Simulation summary

## Ga3PAsSb in Imm2, (100) surface, 6.0 Å film
LDA results
surface energy γ: 0.8 J/m²

## ordered PbZr0.5Ti0.5O3 in P4/mmm, tetragonal
SevenNet-l3i5 (machine-learned potential) results
shear modulus (VRH average): 78.18 GPa
isotropic Young's modulus in the Voigt–Reuss–Hill (VRH) scheme: 202.2 GPa
second-order elastic constant C11: 268.9 GPa
second-order elastic constant C12: 126.0 GPa
second-order elastic constant C13: 99.24 GPa
second-order elastic constant C33: 279.1 GPa
observed: PbZr0.5Ti0.5O3 (alloy): shear modulus 30 GPa (ceramic, sample possibly porous)

## TiNbO4 in Cmmm
PBEsol results
mean atomic volume: 11 Å³ per atom

## aluminum niobate in Cmmm, orthorhombic
r2SCAN results
mean atomic volume: 10 Å³ per atom

## Co3Cu2 in P-3m1, trigonal, substitutional Ru on the Co site (RuCo) (site 2 of 3), x_Ru = 5.56%
PBEsol results
cell length a: 2.482 angstrom
lattice parameter c: 20.31 angstrom
mean distance between the dopant and its 12 nearest neighbours: 2.479 angstrom
change in average atomic volume: 0.992 %

## SbSI in Pnma, neutral Sb vacancy, 24-atom cell, from the pure elements
rSCAN results
remark: doubtful: it includes the strain energy of another functional's geometry
defect formation energy: 3.7 eV

## AuAg in R-3m, rhombohedral, (11-20) face, 8.8 Å thick layer
PET-OMat-S (machine-learned potential) results
surface energy γ: 0.8 J/m²

## C3Si in P3m1, trigonal
PBEsol results
theoretical largest spacing between adjacent energy levels near the Fermi level: 0.969 eV
theoretical energy gap between occupied and unoccupied states: 0.969 eV